{"formula": "an N vacancy near the interface of Si4O5N2 on Si(001)", "case": "1.7 Å into the amorphous Si4O5N2 from interface 1, at a site bonded to 3 Si", "xc": "TASK", "remark": "one site in one model; a lower state of another sort isn't counted; not converged with the cell's size; the same calculation in HSE06 missed its lab check", "effective correlation energy U (charge 0) [eV]": -1.05}
{"formula": "interstitial H near the interface of amorphous HfO2 on amorphous Al2O3", "case": "2.3 Å into the amorphous HfO2 from interface 2, bonded to 1 O at charge +1, bonded to 2 Hf at charge -1", "xc": "TASK", "remark": "one site in one model; the H stays a proton, with its electrons on the stack's own atoms; its depth differs with its charge; the same calculation in HSE06 missed its lab check", "effective correlation energy U (charge 0) [eV]": -2.79}
{"formula": "O vacancy close to the interface between Al2O3 and 4H-SiC(0001)", "case": "2.9 Å into amorphous Al2O3 from interface 1 (Si face, (0001), of 4H-SiC), site bonded to 3 Al", "xc": "TASK", "remark": "one site in one model; includes a wider rearrangement of the stack; not converged with the cell's size; a lower structure may be missing; the same calculation in HSE06 missed its lab check", "effective correlation energy U (charge +1) [eV]": -1.40}
{"formula": "O vacancy close to the Al0.25Ga0.75N(0001)/Al2O3 interface", "case": "3.6 Å into amorphous Al2O3 from interface 1 (Ga face, (0001), of Al0.25Ga0.75N), site bonded to 3 Al", "xc": "r2SCAN", "remark": "one site in one model; includes a wider rearrangement of the stack; not converged with the cell's size; a lower structure may be missing; the same calculation in HSE06 missed its lab check", "effective correlation energy U (charge +1) [eV]": 0.12}
{"formula": "O vacancy near the SiO2/Si3N4 interface", "case": "distance to interface 1 = 0.2 Å, in a-Si3N4, Si coordination number 2", "xc": "TASK", "remark": "one site in one model; the defect moves or rebonds away from this site; not converged with the cell's size; the same calculation in HSE06 missed its lab check", "effective correlation energy U (charge +1) [eV]": -0.97}
{"formula": "molecule of O2 occupying an interstice of the amorphous InGaZnO4 network", "case": "at a site beside a void where it rests at charge 0 as a triplet O2 molecule, with O bonded to Zn at 2.47 Å, and O bonded to In at 2.52 Å, In at 2.59 Å", "xc": "DD-PBE0", "remark": "a learned potential made the glass; not checked against measurements, and a related check on crystals missed; one site in one model", "effective correlation energy U [eV]": 0.27}
{"formula": "N occupying the oxygen site in amorphous 3:1:1 In-Ga-Zn oxide", "case": "O site originally coordinated by Zn (1.92 Å) and two In (2.06 and 2.08 Å)", "xc": "DD-PBE0", "remark": "a learned potential made the glass; not checked against measurements, and a related check on crystals missed; a single hole may be bound too weakly; one site in one model", "effective correlation energy U [eV]": 0.15}
{"formula": "near-interface Si dangling bond backed by three C, SiO2 on 4H-SiC(11-20)", "case": "d = 0.8 Å into 4H-SiC from interface 1", "xc": "TASK", "remark": "one site in one model; the same calculation in HSE06 failed its lab check", "effective correlation energy U (charge 0) [eV]": 1.46}
{"formula": "extra H atom at an interstitial site near the amorphous Al2O3/amorphous InGaZn4O7 interface", "case": "within amorphous Al2O3, 3.9 Å off interface 1, attached to 1 O in charge state q = +1, to 2 Al in charge state q = -1", "xc": "TASK", "remark": "one site in one model; the same calculation in HSE06 missed its lab check", "effective correlation energy U (charge 0) [eV]": -3.96}
{"formula": "interstitial O2 molecule in a-InZnO with In:Zn = 1:5", "case": "site bordering a void, geometry at charge 0: spin-triplet O2, one O without metal bonds, the other with d(O–Zn) = 2.27 Å", "xc": "HSE06 (relaxed in HSE06)", "remark": "a learned potential made the glass; not checked against measurements, and a related check on crystals missed; one site in one model", "effective correlation energy U [eV]": -0.10}
{"formula": "interstitial O2 molecule in a-InGaO with In:Ga = 2:1", "case": "site: beside a void, species at charge 0: triplet O2, metal bonds: In at 2.46 Å for one O, none for the other O", "xc": "HISS", "remark": "a learned potential made the glass; not checked against measurements, and a related check on crystals missed; one site in one model", "effective correlation energy U [eV]": 0.74}
{"formula": "interstitial O in amorphous In-Ga-Zn oxide (In:Ga:Zn = 2:3:1)", "case": "at a site where it rests at charge 0 as a peroxide ion, with O bonded to Ga at 1.94 Å, In at 2.25 Å, Ga at 2.29 Å, and O bonded to In at 2.21 Å, In at 2.35 Å", "xc": "DD-PBE0", "remark": "a learned potential made the glass; not checked against measurements, and a related check on crystals missed; a single hole may be bound too weakly; one site in one model; a lower form of another sort isn't counted", "effective correlation energy U [eV]": -1.15}
{"formula": "N occupying the oxygen site in amorphous 1:3:2 In-Ga-Zn oxide", "case": "O site with bonds of 1.85 Å to Ga, 2.06 and 2.12 Å to In and 2.47 Å to Zn before substitution", "xc": "DD-PBE0", "remark": "a learned potential made the glass; not checked against measurements, and a related check on crystals missed; a single hole may be bound too weakly; one site in one model", "effective correlation energy U [eV]": 0.83}
{"formula": "V_O defect in the interface region of a-ZrO2 on a-Al2O3", "case": "distance to interface 1 = 4.2 Å, in a-ZrO2, Zr coordination number 3", "xc": "TASK", "remark": "one site in one model; the same calculation in HSE06 missed its lab check", "effective correlation energy U (charge 0) [eV]": 0.27, "effective correlation energy U (charge -1) [eV]": 0.10}
{"formula": "O vacancy in the near-interface region of SiO2 on polar-face GaN", "case": "2.7 Å into amorphous SiO2 from interface 2 (N face, (000-1), of GaN), site bonded to 2 Si", "xc": "HISS", "remark": "one site in one model; not converged with the cell's size; the same calculation in HSE06 missed its lab check", "effective correlation energy U (charge +1) [eV]": -1.31}
{"formula": "an O vacancy near the interface of monoclinic ZrO2(001) on amorphous SiO2", "case": "4.9 Å into the amorphous SiO2 from interface 1, at a site bonded to 2 Si", "xc": "r2SCAN", "remark": "one site in one model; the same calculation in HSE06 missed its lab check", "effective correlation energy U (charge +1) [eV]": -0.52}
{"formula": "near-interface V_O, a-Al2O3 on bixbyite In2O3(001)", "case": "4.7 Å into the bixbyite In2O3 from interface 1, at a site bonded to 4 In", "xc": "HSE06", "remark": "one site in one model; this method missed its lab check", "effective correlation energy U (charge +1) [eV]": 0.12}
{"formula": "extra H atom at an interstitial site near the amorphous Al2O3/amorphous In3GaZn2O8 interface", "case": "depth of 2.8 Å in amorphous In3GaZn2O8 from interface 1, 1 O neighbor(s) in charge state +1, 1 In and 1 Zn neighbor(s) in charge state -1", "xc": "TASK", "remark": "one site in one model; its depth differs with its charge; the same calculation in HSE06 missed its lab check", "effective correlation energy U (charge 0) [eV]": -3.88}
{"formula": "Ge dangling bond, two Ge and one Si backbonds, near the SiO2/Si0.25Ge0.75(001) interface with relaxed Si0.25Ge0.75", "case": "in the Si0.25Ge0.75, 0.5 Å away from interface 2", "xc": "TASK", "remark": "one site in one model; the same calculation in HSE06 failed its lab check on Si and SiC", "effective correlation energy U (charge 0) [eV]": 0.92}
{"formula": "an O vacancy near the interface of SiO2 on Si(001) (model 2)", "case": "0.2 Å into the amorphous SiO2 from interface 1, at a site bonded to 2 Si", "xc": "r2SCAN", "remark": "one site in one model; not converged with the cell's size; the same calculation in HSE06 missed its lab check", "effective correlation energy U (charge +1) [eV]": -1.80}
{"formula": "self-trapped-hole peroxide state (q = +2) in a-In-Ga-Zn-O with In:Ga:Zn = 2:1:3", "case": "average over sites at the VBM", "xc": "HSE06 (relaxed in HSE06)", "remark": "a learned potential made the glass; not checked against measurements, and a related check on crystals missed", "effective correlation energy U [eV]": -0.59}
{"formula": "N on O's site in amorphous In-Ga-Zn oxide (In:Ga:Zn = 10:1:1)", "case": "at an O site originally bonded to In at 2.09 Å, In at 2.15 Å, In at 2.26 Å, In at 2.42 Å", "xc": "HSE06", "remark": "a learned potential made the glass; not checked against measurements, and a related check on crystals missed; a single hole may be bound too weakly; one site in one model; includes a lasting rearrangement of the glass", "effective correlation energy U [eV]": -0.51}
{"formula": "Hf-site Ga near the a-HfO2/a-InGaZn4O7 interface", "case": "distance to interface 1 = 3.8 Å, in a-HfO2, O coordination number 7", "xc": "HSE06", "remark": "one site in one model; includes a wider rearrangement of the stack; not converged with the cell's size; its depth differs with its charge; this method missed its lab check", "effective correlation energy U (charge 0) [eV]": -0.85}
{"formula": "O vacancy near the interface of monoclinic HfO2(001) on amorphous SiO2", "case": "2.6 Å from interface 2 on the m-HfO2 side, 4-fold Hf-coordinated site", "xc": "HSE06", "remark": "one site in one model; this method missed its lab check", "effective correlation energy U (charge +1) [eV]": 0.19}